Computed values

Q: What does r2SCAN+SOC give for SnGeBi₂Te₅ (#160) (+1.6% uniaxial strain parallel to [11̄00])?
A: The calculated band gap is 0.00 eV.

Task: estimate the PBEsol+DMFT result for NiAg₂Si (#139).
Answer: largest lasting moment of a d shell in the paramagnet 0.090 μB, largest instantaneous moment of a d shell 0.964 μB and mass enhancement of the quasiparticles 1.262

Q: What does PBEsol give for Mg2TaCu (I4/mmm)?
A: The lowest optical phonon at the zone centre (negative if imaginary) is 86.87 cm⁻¹, the resistivity from phonons at 300 K (in the basal plane) is 30.19 μΩ cm, the resistivity from phonons at 300 K (along c) is 33.17 μΩ cm, the electron-phonon coupling constant λ is 0.363 and the electrons' mean free path at 300 K is 4.873 nm.

Task: estimate the PET-OMAD-S (machine-learned potential) result for ordered Ge₀.₁Si₀.₉ (#82).
Answer: volume 20.3 Å³ per atom